Simulation summary

formula; symmetry; functional; formation energy [eV per atom]
tetragonal GaCaBa; P4/nmm, no. 129; r²SCAN+SOC; -0.3
tetragonal CuSrF4; I4/mcm, no. 140; DFT-HSE06; -3.0